DFT results

Within LC-ωPBE-D3(BJ)/SMD//B3LYP-D4, the aqueous Si(OSiH$_{3}$)F$_{2}$-OSiH$_{3}$ + HCl reaction (Si–O cleavage, SiO$_{2}$ cluster model) (associative route in 1 M pre-associated etchant with 3 extra explicit solvent waters) (remark: this method missed its lab check) is found to have a Gibbs energy of the reactant complex relative to the separated reactants (25 °C) of 23.7 kJ/mol, a Gibbs energy of the first transition state relative to the separated reactants (Si-O forms, 25 °C) of 62.0 kJ/mol, a Gibbs energy of the first intermediate relative to the separated reactants (adduct, 25 °C) of 53.8 kJ/mol, a Gibbs energy of the second transition state relative to the separated reactants (Si-Cl forms and H transfer, 25 °C) of 88.9 kJ/mol, a Gibbs energy of the second intermediate relative to the separated reactants (adduct, 25 °C) of 75.1 kJ/mol and a Gibbs energy of the third transition state relative to the separated reactants (Si-O breaks, 25 °C) of 93.5 kJ/mol.
Within DLPNO-CCSD(T)/CBS//B3LYP-D4 plus ωB97M-V/SMD solvation, the aqueous cleavage of the Si-N bond of Si(NH2)3-NH2 (a cluster model of silicon nitride) by NH2O⁻ (3 further explicit waters, etchant at 1 mol/L, associative path) (remark: this method missed its lab check) is found to have a Gibbs energy of the reactant complex relative to the separated reactants (25 °C) of 23.2 kJ/mol, a Gibbs energy of the first transition state relative to the separated reactants (Si-O forms, 25 °C) of 55.5 kJ/mol, a Gibbs energy of the first intermediate relative to the separated reactants (adduct, 25 °C) of 37.3 kJ/mol, a Gibbs energy of the second transition state relative to the separated reactants (H transfer, 25 °C) of 39.7 kJ/mol, a Gibbs energy of the second intermediate relative to the separated reactants (adduct, 25 °C) of 17.6 kJ/mol and a Gibbs energy of the third transition state relative to the separated reactants (Si-N breaks, 25 °C) of 32.5 kJ/mol.
Within ωB97M-V/C-PCM//B3LYP-D4, the aqueous Sc(OH)$_{2}$(H$_{2}$O)-OSc(OH)$_{2}$(H$_{2}$O) + HCl reaction (Sc–O cleavage, Sc$_{2}$O$_{3}$ cluster model) (3 more waters included explicitly, 1 mol dm⁻³ etchant with its components already associated, metal first takes up the new ligand) (remark: this method missed its lab check; includes the metal's uptake of water; the metal may hold too few waters; forms with a further bridge, which can be much lower, were left out) is found to have a Gibbs energy of the reactant complex relative to the separated reactants (25 °C) of -130.6 kJ/mol, a Gibbs energy of the first transition state relative to the separated reactants (Sc-Cl forms, 25 °C) of -122.7 kJ/mol, a Gibbs energy of the intermediate relative to the separated reactants (with the bond whole and a new group other than water on the metal, 25 °C) of -152.2 kJ/mol, a Gibbs energy of the second transition state relative to the separated reactants (Sc-O breaks, 25 °C) of -69.1 kJ/mol and a Gibbs energy of the product complex relative to the separated reactants (25 °C) of -121.5 kJ/mol.
the aqueous cleavage of the Si-N bond of SiH(NH2)2-NHSiH3 (a cluster model of hydrogen-rich nitride or polysilazane) by water (helped by H3PO4) (3 further explicit waters, etchant at 1 mol/L, associative path) was studied in PBE0-D3(BJ)/SMD//B3LYP-D4 (remark: this method missed its lab check), where its Gibbs energy of the reactant complex relative to the separated reactants (25 °C) equals -13.6 kJ/mol, its Gibbs energy of the first transition state relative to the separated reactants (Si-O forms, 25 °C) equals 2.2 kJ/mol, its Gibbs energy of the first intermediate relative to the separated reactants (adduct, 25 °C) equals -33.0 kJ/mol, its Gibbs energy of the second transition state relative to the separated reactants (2 H transfers, 25 °C) equals -15.9 kJ/mol, its Gibbs energy of the second intermediate relative to the separated reactants (adduct, 25 °C) equals -72.6 kJ/mol and its Gibbs energy of the third transition state relative to the separated reactants (Si-O forms, 25 °C) equals -30.4 kJ/mol.
the oxidation by aqueous H$_{2}$O$_{2}$ of the Si–Si bond in silicon modeled as a Si(OH)$_{3}$–SiH$_{3}$ cluster (no additional explicit water molecules, 1 M etchant, stepwise oxidation) was studied in DLPNO-CCSD(T)/CBS//B3LYP-D4 plus ωB97M-V/SMD solvation (remark: this method missed its lab check), where its Gibbs energy of the reactant complex relative to the separated reactants (25 °C) equals 21.0 kJ/mol, its Gibbs energy of the first transition state relative to the separated reactants (Si-O forms and H transfer, 25 °C) equals 131.2 kJ/mol, its Gibbs energy of the intermediate relative to the separated reactants (adduct, 25 °C) equals 79.6 kJ/mol, its Gibbs energy of the second transition state relative to the separated reactants (Si-O forms, Si-Si breaks, O-O breaks and H transfer, 25 °C) equals 95.3 kJ/mol and its Gibbs energy of the product complex relative to the separated reactants (25 °C) equals -547.7 kJ/mol.
aqueous-phase Si–C scission by OH⁻ in the Si(OH)$_{3}$-CH$_{2}$SiH$_{3}$ cluster model of SiC or SiCO (2 extra explicit H2O, [etchant] = 1 M, associative pathway) was studied in ωB97M-V/SMD//B3LYP-D4 (remark: this method missed its lab check), where its Gibbs energy of the reactant complex relative to the separated reactants (25 °C) equals -17.2 kJ/mol, its Gibbs energy of the first transition state relative to the separated reactants (Si-O forms, 25 °C) equals 39.1 kJ/mol, its Gibbs energy of the intermediate relative to the separated reactants (adduct, 25 °C) equals 18.6 kJ/mol, its Gibbs energy of the second transition state relative to the separated reactants (Si-C breaks and H transfer, 25 °C) equals 78.6 kJ/mol and its Gibbs energy of the product complex relative to the separated reactants (25 °C) equals -92.1 kJ/mol.
Within PBE0-D3(BJ)/SMD//B3LYP-D4, the aqueous cleavage of the Hf-O bond of Hf(OH)3-OTi(OH)3 (a cluster model of doped or mixed HfO2) by acid hydrolysis with H3O⁺ (microsolvated by 3 additional H2O, c(etchant) = 1 mol/L, bond hydrolysis) (remark: this method missed its lab check; includes the metal's uptake of water; the metal may hold too few waters; forms with a further bridge, which can be much lower, were left out) is found to have a Gibbs energy of the reactant complex relative to the separated reactants (25 °C) of -60.6 kJ/mol, a Gibbs energy of the transition state relative to the separated reactants (Hf-O breaks, 25 °C) of 7.9 kJ/mol and a Gibbs energy of the product complex relative to the separated reactants (25 °C) of -37.0 kJ/mol.
Within ωB97M-V/C-PCM//B3LYP-D4, the aqueous cleavage of the Si-C bond of Si(OSiH3)(OH)2-CH3 (a cluster model of a low-k organosilicate) by F⁻ (3 further explicit waters, etchant at 1 mol/L, associative path) (remark: this method missed its lab check) is found to have a Gibbs energy of the reactant complex relative to the separated reactants (25 °C) of 15.9 kJ/mol, a Gibbs energy of the first transition state relative to the separated reactants (Si-F forms, 25 °C) of 54.9 kJ/mol, a Gibbs energy of the intermediate relative to the separated reactants (adduct, 25 °C) of 38.9 kJ/mol, a Gibbs energy of the second transition state relative to the separated reactants (Si-C breaks and H transfer, 25 °C) of 158.4 kJ/mol and a Gibbs energy of the product complex relative to the separated reactants (25 °C) of -67.6 kJ/mol.
Within LC-ωPBE-D3(BJ)/SMD//B3LYP-D4, H$_{3}$O⁺-assisted hydrolysis of Si(CH$_{3}$)$_{2}$(OH)–OSiH$_{3}$ (a cluster mimicking low-k organosilica) at the Si–O bond in water (3 extra explicit H2O, [etchant] = 1 M, associative pathway) (remark: this method missed its lab check; probably too high, as the hydronium must stay beside the bond) is found to have a Gibbs energy of the reactant complex relative to the separated reactants (25 °C) of 32.4 kJ/mol, a Gibbs energy of the first transition state relative to the separated reactants (Si-O forms and H transfer, 25 °C) of 105.2 kJ/mol, a Gibbs energy of the intermediate relative to the separated reactants (adduct, 25 °C) of 94.4 kJ/mol, a Gibbs energy of the second transition state relative to the separated reactants (Si-O breaks and H transfer, 25 °C) of 104.4 kJ/mol and a Gibbs energy of the product complex relative to the separated reactants (25 °C) of 50.2 kJ/mol.
Within LC-ωPBE-D3(BJ)/SMD//B3LYP-D4, the aqueous cleavage of the Sn-O bond of Sn(OH)3-OSn(OH)3 (a cluster model of SnO2) by water (helped by NH3) (3 further explicit waters, etchant at 1 mol/L, hydrolysis) (remark: this method missed its lab check; includes the metal's uptake of water; the metal may hold too few waters; forms with a further bridge, which can be much lower, were left out) is found to have a Gibbs energy of the reactant complex relative to the separated reactants (25 °C) of -97.7 kJ/mol, a Gibbs energy of the transition state relative to the separated reactants (Sn-O breaks, 25 °C) of -56.4 kJ/mol and a Gibbs energy of the product complex relative to the separated reactants (25 °C) of -60.0 kJ/mol.
Within r²SCAN-D4/SMD//B3LYP-D4, the cleavage of the Ge–H bond in the SiGe cluster model Ge(SiH$_{3}$)$_{2}$F-H by aqueous F⁻ (3 extra explicit H2O, [etchant] = 1 M, associative pathway) (remark: this method missed its lab check) is found to have a Gibbs energy of the reactant complex relative to the separated reactants (25 °C) of 26.9 kJ/mol, a Gibbs energy of the first transition state relative to the separated reactants (Ge-O forms and 2 H transfers, 25 °C) of 50.9 kJ/mol, a Gibbs energy of the intermediate relative to the separated reactants (adduct, 25 °C) of 34.2 kJ/mol, a Gibbs energy of the second transition state relative to the separated reactants (Ge-F forms, Ge-H breaks and 2 H transfers, 25 °C) of 126.4 kJ/mol and a Gibbs energy of the product complex relative to the separated reactants (25 °C) of -2.3 kJ/mol.
the aqueous Si(OH)$_{3}$-OSi(OH)$_{3}$ + H$_{2}$SO$_{4}$ reaction (Si–O cleavage, SiO$_{2}$ cluster model) (associative route in 1 M pre-associated etchant with 3 extra explicit solvent waters) was studied in PBE0-D3(BJ)/SMD//B3LYP-D4 (remark: this method missed its lab check), where its Gibbs energy of the reactant complex relative to the separated reactants (25 °C) equals 1.6 kJ/mol, its Gibbs energy of the first transition state relative to the separated reactants (Si-O forms and H transfer, 25 °C) equals 58.6 kJ/mol, its Gibbs energy of the first intermediate relative to the separated reactants (adduct, 25 °C) equals 52.9 kJ/mol, its Gibbs energy of the second transition state relative to the separated reactants (H transfer, 25 °C) equals 61.6 kJ/mol, its Gibbs energy of the second intermediate relative to the separated reactants (adduct, 25 °C) equals 58.2 kJ/mol and its Gibbs energy of the product complex relative to the separated reactants (25 °C) equals 26.3 kJ/mol.
Within LC-ωPBE-D3(BJ)/SMD//B3LYP-D4, the aqueous cleavage of the Si-N bond of SiH2(NH2)-NHSiH3 (a cluster model of hydrogen-rich nitride or polysilazane) by water (3 further explicit waters, in pure water, associative path) (remark: this method missed its lab check) is found to have a Gibbs energy of the reactant complex relative to the separated reactants (25 °C) of 14.2 kJ/mol, a Gibbs energy of the first transition state relative to the separated reactants (Si-O forms, 25 °C) of 78.9 kJ/mol, a Gibbs energy of the first intermediate relative to the separated reactants (adduct, 25 °C) of -15.5 kJ/mol, a Gibbs energy of the second transition state relative to the separated reactants (H transfer, 25 °C) of 20.9 kJ/mol, a Gibbs energy of the second intermediate relative to the separated reactants (adduct, 25 °C) of 17.8 kJ/mol and a Gibbs energy of the third intermediate relative to the separated reactants (adduct, 25 °C) of -4.6 kJ/mol.
the aqueous GeHF$_{2}$-SiH$_{3}$ + HF reaction (Ge–Si cleavage, SiGe cluster model) (explicit solvation by 3 extra waters, 1 molar etchant, direct channel, not via an adduct) was studied in r²SCAN-D4/SMD//B3LYP-D4 (remark: this method missed its lab check), where its Gibbs energy of the reactant complex relative to the separated reactants (25 °C) equals 18.2 kJ/mol, its Gibbs energy of the transition state relative to the separated reactants (Ge-F forms, Ge-Si breaks and 3 H transfers, 25 °C) equals 160.0 kJ/mol and its Gibbs energy of the product complex relative to the separated reactants (25 °C) equals -7.0 kJ/mol.
the splitting of the Ge–N bond of Ge(OH)$_{3}$-NH$_{2}$ (a molecular model of the oxidised surface of germanium nitride) on reaction with H$_{3}$PO$_{4}$ in water (3 extra explicit H2O, [etchant] = 1 M, associative pathway) was studied in r²SCAN-D4/SMD//B3LYP-D4 (remark: this method missed its lab check), where its Gibbs energy of the reactant complex relative to the separated reactants (25 °C) equals -14.7 kJ/mol, its Gibbs energy of the first transition state relative to the separated reactants (Ge-O forms, 25 °C) equals -8.9 kJ/mol, its Gibbs energy of the intermediate relative to the separated reactants (adduct, 25 °C) equals -51.0 kJ/mol, its Gibbs energy of the second transition state relative to the separated reactants (Ge-N breaks, 25 °C) equals -5.3 kJ/mol and its Gibbs energy of the product complex relative to the separated reactants (25 °C) equals -54.4 kJ/mol.
the aqueous cleavage of the Si-N bond of Si(NHSiH3)2F-NHSiH3 (a cluster model of silicon nitride) by HF (3 further explicit waters, etchant at 1 mol/L, associative path) was studied in PBE0-D3(BJ)/SMD//B3LYP-D4 (remark: this method missed its lab check), where its Gibbs energy of the reactant complex relative to the separated reactants (25 °C) equals 26.9 kJ/mol, its Gibbs energy of the first transition state relative to the separated reactants (Si-F forms and 2 H transfers, 25 °C) equals 51.3 kJ/mol, its Gibbs energy of the first intermediate relative to the separated reactants (adduct, 25 °C) equals 32.3 kJ/mol, its Gibbs energy of the second intermediate relative to the separated reactants (adduct, 25 °C) equals -1.3 kJ/mol, its Gibbs energy of the third transition state relative to the separated reactants (Si-N breaks, 25 °C) equals 10.7 kJ/mol and its Gibbs energy of the product complex relative to the separated reactants (25 °C) equals -16.2 kJ/mol.
Ge–Ge oxidation in GeHF$_{2}$–GeH$_{3}$ (Ge cluster model) by HO$_{2}$⁻(aq) (stepwise oxidative pathway, 1 M etchant, 3 added explicit waters) was studied in PBE0-D3(BJ)/SMD//B3LYP-D4 (remark: this method missed its lab check), where its Gibbs energy of the reactant complex relative to the separated reactants (25 °C) equals 20.8 kJ/mol, its Gibbs energy of the intermediate relative to the separated reactants (adduct, 25 °C) equals -23.0 kJ/mol, its Gibbs energy of the second transition state relative to the separated reactants (Ge-O forms, Ge-Ge breaks, O-O breaks and H transfer, 25 °C) equals 43.2 kJ/mol and its Gibbs energy of the product complex relative to the separated reactants (25 °C) equals -404.8 kJ/mol.
Within r²SCAN-D4/SMD//B3LYP-D4, the aqueous reaction of water with the SiGeSn model cluster SiH$_{2}$(OH)-SnH$_{3}$ that breaks the Si–Sn bond (3 additional explicit water molecules, pure water, direct pathway without an adduct) (remark: this method missed its lab check) is found to have a Gibbs energy of the reactant complex relative to the separated reactants (25 °C) of 12.3 kJ/mol, a Gibbs energy of the first transition state relative to the separated reactants (Si-O forms, Si-Sn breaks and H transfer, 25 °C) of 43.6 kJ/mol, a Gibbs energy of the intermediate relative to the separated reactants (with the bond broken and a new group on the center, 25 °C) of 5.2 kJ/mol, a Gibbs energy of the second transition state relative to the separated reactants (H transfer, 25 °C) of 17.2 kJ/mol and a Gibbs energy of the product complex relative to the separated reactants (25 °C) of -66.8 kJ/mol.
Within ωB97M-V/SMD//B3LYP-D4, the reaction in which H$_{2}$O$_{2}$ oxidizes the Ge–Si bond of Ge(OSiH$_{3}$)(SiH$_{3}$)$_{2}$-SiH$_{3}$, a molecular model of SiGe underneath its native oxide, in water (stepwise oxidative pathway, 1 M etchant, 3 added explicit waters) (remark: this method missed its lab check) is found to have a Gibbs energy of the reactant complex relative to the separated reactants (25 °C) of 29.7 kJ/mol, a Gibbs energy of the first intermediate relative to the separated reactants (with the bond whole, 25 °C) of 72.7 kJ/mol, a Gibbs energy of the second intermediate relative to the separated reactants (with the bond broken and nothing in its place, 25 °C) of 65.7 kJ/mol, a Gibbs energy of the third transition state relative to the separated reactants (Ge-O forms, O-O breaks and 2 H transfers, 25 °C) of 100.6 kJ/mol and a Gibbs energy of the product complex relative to the separated reactants (25 °C) of -419.9 kJ/mol.
the aqueous cleavage of the Al-N bond of Al(OH)2(H2O)-NHAl(OH)2(H2O) (a cluster model of AlN) by H3PO4 (3 further explicit waters, etchant at 1 mol/L, a path on which the metal first binds the new group) was studied in LC-ωPBE-D3(BJ)/SMD//B3LYP-D4 (remark: this method missed its lab check; includes the metal's uptake of water; the metal may hold too few waters; forms with a further bridge, which can be much lower, were left out), where its Gibbs energy of the reactant complex relative to the separated reactants (25 °C) equals -17.4 kJ/mol, its Gibbs energy of the first transition state relative to the separated reactants (Al-O forms, 25 °C) equals -5.2 kJ/mol, its Gibbs energy of the intermediate relative to the separated reactants (with the bond whole and a new group other than water on the metal, 25 °C) equals -58.5 kJ/mol, its Gibbs energy of the second transition state relative to the separated reactants (Al-N breaks, 25 °C) equals -1.3 kJ/mol and its Gibbs energy of the product complex relative to the separated reactants (25 °C) equals -87.0 kJ/mol.
the aqueous cleavage of the Si-Cl bond of SiCl2(OH)-Cl by acid hydrolysis with H3O⁺ (3 further explicit waters, etchant at 1 mol/L, associative path) was studied in ωB97M-V/SMD//B3LYP-D4 (remark: this method missed its lab check; probably too high, as the hydronium must stay beside the bond), where its Gibbs energy of the reactant complex relative to the separated reactants (25 °C) equals 34.1 kJ/mol, its Gibbs energy of the first transition state relative to the separated reactants (Si-O forms, 25 °C) equals 71.4 kJ/mol, its Gibbs energy of the first intermediate relative to the separated reactants (adduct, 25 °C) equals 67.3 kJ/mol, its Gibbs energy of the second intermediate relative to the separated reactants (adduct, 25 °C) equals 61.9 kJ/mol, its Gibbs energy of the third transition state relative to the separated reactants (Si-Cl breaks, 25 °C) equals 66.8 kJ/mol and its Gibbs energy of the product complex relative to the separated reactants (25 °C) equals 29.1 kJ/mol.
the acid attack by aqueous H$_{3}$O⁺ on Si(OH)$_{3}$-OH that hydrolyzes its Si-O bond (3 extra explicit H2O, [etchant] = 1 M, associative pathway) was studied in LC-ωPBE-D3(BJ)/SMD//B3LYP-D4 (remark: this method missed its lab check; probably too high, as the hydronium must stay beside the bond), where its Gibbs energy of the reactant complex relative to the separated reactants (25 °C) equals 32.4 kJ/mol, its Gibbs energy of the first transition state relative to the separated reactants (Si-O forms and H transfer, 25 °C) equals 69.1 kJ/mol, its Gibbs energy of the intermediate relative to the separated reactants (adduct, 25 °C) equals 67.8 kJ/mol, its Gibbs energy of the second transition state relative to the separated reactants (Si-O breaks and H transfer, 25 °C) equals 68.3 kJ/mol and its Gibbs energy of the product complex relative to the separated reactants (25 °C) equals 31.1 kJ/mol.
the aqueous oxidation of the Si-Si bond of Si(OH)-Si across the dimer of a nine-atom cage cut from Si(100) and capped with H (a cluster model of silicon) by HO2⁻ (stepwise oxidative pathway, 1 M etchant, 3 added explicit waters) was studied in PBE0-D3(BJ)/SMD//B3LYP-D4 (remark: this method missed its lab check), where its Gibbs energy of the reactant complex relative to the separated reactants (25 °C) equals -24.2 kJ/mol, its Gibbs energy of the first transition state relative to the separated reactants (Si-O forms, 25 °C) equals 20.5 kJ/mol, its Gibbs energy of the intermediate relative to the separated reactants (adduct, 25 °C) equals -4.2 kJ/mol, its Gibbs energy of the second transition state relative to the separated reactants (Si-O forms, Si-Si breaks, O-O breaks and H transfer, 25 °C) equals 8.3 kJ/mol and its Gibbs energy of the product complex relative to the separated reactants (25 °C) equals -492.1 kJ/mol.
Within LC-ωPBE-D3(BJ)/SMD//B3LYP-D4, H$_{2}$SO$_{4}$-assisted hydrolysis of the Si–N bond in the silicon nitride cluster model Si(NH$_{2}$)$_{3}$-NH$_{2}$ in aqueous solution (associative route in 1 M pre-associated etchant with 3 extra explicit solvent waters) (remark: this method missed its lab check) is found to have a Gibbs energy of the reactant complex relative to the separated reactants (25 °C) of -50.7 kJ/mol, a Gibbs energy of the first transition state relative to the separated reactants (Si-O forms, 25 °C) of -41.3 kJ/mol, a Gibbs energy of the first intermediate relative to the separated reactants (adduct, 25 °C) of -79.2 kJ/mol, a Gibbs energy of the second intermediate relative to the separated reactants (adduct, 25 °C) of -107.9 kJ/mol, a Gibbs energy of the third transition state relative to the separated reactants (2 H transfers, 25 °C) of -102.9 kJ/mol and a Gibbs energy of the third intermediate relative to the separated reactants (adduct, 25 °C) of -131.1 kJ/mol.
Within LC-ωPBE-D3(BJ)/SMD//B3LYP-D4, the aqueous cleavage of the Si-N bond of Si(OH)-NH at a corner of the cage Si4(NH)6, whose other corners bear H (a cluster model of silicon nitride) by acid hydrolysis with H3O⁺ (3 extra explicit H2O, [etchant] = 1 M, associative pathway) (remark: this method missed its lab check) is found to have a Gibbs energy of the reactant complex relative to the separated reactants (25 °C) of -18.7 kJ/mol, a Gibbs energy of the first transition state relative to the separated reactants (Si-O forms, 25 °C) of -1.5 kJ/mol, a Gibbs energy of the intermediate relative to the separated reactants (adduct, 25 °C) of -15.9 kJ/mol and a Gibbs energy of the product complex relative to the separated reactants (25 °C) of -123.2 kJ/mol.
the cleavage of the Si–Ge bond by aqueous F⁻ in the Si(GeH$_{3}$)$_{3}$-GeH$_{3}$ cluster model of SiGe (3 extra explicit H2O, [etchant] = 1 M, associative pathway) was studied in ωB97M-V/SMD//B3LYP-D4 (remark: this method missed its lab check), where its Gibbs energy of the reactant complex relative to the separated reactants (25 °C) equals 31.0 kJ/mol, its Gibbs energy of the first transition state relative to the separated reactants (Si-F forms, 25 °C) equals 67.5 kJ/mol, its Gibbs energy of the first intermediate relative to the separated reactants (adduct, 25 °C) equals 60.4 kJ/mol, its Gibbs energy of the second intermediate relative to the separated reactants (with the bond broken and a new group on the center, 25 °C) equals 83.7 kJ/mol, its Gibbs energy of the third transition state relative to the separated reactants (Si-O forms and H transfer, 25 °C) equals 104.7 kJ/mol and its Gibbs energy of the product complex relative to the separated reactants (25 °C) equals 3.2 kJ/mol.
silicon–nitrogen bond rupture in a cluster model of polysilazane or hydrogen-rich nitride, SiH(NH$_{2}$)$_{2}$-NHSiH$_{3}$, on reaction with the OH⁻ anion in aqueous media (3 extra explicit H2O, [etchant] = 1 M, associative pathway) was studied in ωB97M-V/SMD//B3LYP-D4 (remark: this method missed its lab check), where its Gibbs energy of the reactant complex relative to the separated reactants (25 °C) equals 29.9 kJ/mol, its Gibbs energy of the first transition state relative to the separated reactants (Si-O forms, 25 °C) equals 54.5 kJ/mol, its Gibbs energy of the first intermediate relative to the separated reactants (adduct, 25 °C) equals 18.5 kJ/mol, its Gibbs energy of the second transition state relative to the separated reactants (H transfer, 25 °C) equals 56.6 kJ/mol, its Gibbs energy of the second intermediate relative to the separated reactants (adduct, 25 °C) equals 40.7 kJ/mol and its Gibbs energy of the third transition state relative to the separated reactants (Si-N breaks, 25 °C) equals 46.4 kJ/mol.
H$_{3}$PO$_{4}$-assisted hydrolysis of the Si–N bond in the silicon nitride cluster model Si(OH)$_{3}$-NH$_{2}$ in aqueous solution (3 extra explicit H2O, [etchant] = 1 M, associative pathway) was studied in r²SCAN-D4/SMD//B3LYP-D4 (remark: this method missed its lab check), where its Gibbs energy of the reactant complex relative to the separated reactants (25 °C) equals -23.8 kJ/mol, its Gibbs energy of the first transition state relative to the separated reactants (Si-O forms, 25 °C) equals 11.6 kJ/mol, its Gibbs energy of the first intermediate relative to the separated reactants (adduct, 25 °C) equals -10.0 kJ/mol, its Gibbs energy of the second intermediate relative to the separated reactants (adduct, 25 °C) equals -16.2 kJ/mol, its Gibbs energy of the third transition state relative to the separated reactants (Si-N breaks, 25 °C) equals -3.3 kJ/mol and its Gibbs energy of the product complex relative to the separated reactants (25 °C) equals -78.2 kJ/mol.
the aqueous cleavage of the Si-O bond of Si(OH)-O at a corner of the cube Si8O12, whose other corners bear H (a cluster model of SiO2) by H3PO4 (3 extra explicit H2O, [etchant] = 1 M, associative pathway) was studied in r²SCAN-D4/SMD//B3LYP-D4 (remark: this method missed its lab check), where its Gibbs energy of the reactant complex relative to the separated reactants (25 °C) equals 9.3 kJ/mol, its Gibbs energy of the first transition state relative to the separated reactants (Si-O forms, 25 °C) equals 59.3 kJ/mol, its Gibbs energy of the intermediate relative to the separated reactants (adduct, 25 °C) equals 54.7 kJ/mol, its Gibbs energy of the second transition state relative to the separated reactants (Si-O breaks and 2 H transfers, 25 °C) equals 73.7 kJ/mol and its Gibbs energy of the product complex relative to the separated reactants (25 °C) equals 20.2 kJ/mol.
Within PBE0-D3(BJ)/SMD//B3LYP-D4, the aqueous cleavage of the Ge-Si bond of Ge(SiH3)3-SiH3 (a cluster model of SiGe) by HF (3 further explicit waters, etchant at 1 mol/L, direct path with no adduct) (remark: this method missed its lab check) is found to have a Gibbs energy of the reactant complex relative to the separated reactants (25 °C) of 31.9 kJ/mol, a Gibbs energy of the transition state relative to the separated reactants (Ge-F forms, Ge-Si breaks and 4 H transfers, 25 °C) of 202.5 kJ/mol and a Gibbs energy of the product complex relative to the separated reactants (25 °C) of 65.4 kJ/mol.
the aqueous cleavage of the Si-Si bond of Si(SiH3)3-SiH3 (a cluster model of silicon) by OH⁻ (3 further explicit waters, etchant at 1 mol/L, direct path with no adduct) was studied in ωB97M-V/C-PCM//B3LYP-D4 (remark: this method missed its lab check), where its Gibbs energy of the reactant complex relative to the separated reactants (25 °C) equals 43.2 kJ/mol, its Gibbs energy of the first transition state relative to the separated reactants (Si-O forms, Si-Si breaks and H transfer, 25 °C) equals 64.6 kJ/mol, its Gibbs energy of the intermediate relative to the separated reactants (with the bond broken and a new group on the center, 25 °C) equals 32.5 kJ/mol, its Gibbs energy of the second transition state relative to the separated reactants (H transfer, 25 °C) equals 51.6 kJ/mol and its Gibbs energy of the product complex relative to the separated reactants (25 °C) equals -49.1 kJ/mol.
Within ωB97M-V/C-PCM//B3LYP-D4, aqueous-phase Si–O bond scission by HF + H$_{3}$O⁺ in the SiO$_{2}$ model cluster Si(OSiH$_{3}$)$_{3}$-OSiH$_{3}$ (associative route in 1 M pre-associated etchant with 3 extra explicit solvent waters) (remark: this method missed its lab check) is found to have a Gibbs energy of the reactant complex relative to the separated reactants (25 °C) of 44.7 kJ/mol, a Gibbs energy of the first transition state relative to the separated reactants (Si-F forms and 2 H transfers, 25 °C) of 85.0 kJ/mol, a Gibbs energy of the first intermediate relative to the separated reactants (adduct, 25 °C) of 94.3 kJ/mol, a Gibbs energy of the second intermediate relative to the separated reactants (adduct, 25 °C) of 61.1 kJ/mol and a Gibbs energy of the product complex relative to the separated reactants (25 °C) of 30.5 kJ/mol.